r²SCAN predicts that the (10-10) surface of Sc3FeGa3Sn2 (space group P-62m) (18.0 Å film) has a density of states within about 0.2 eV of the Fermi level of 0.384 states/eV per atom.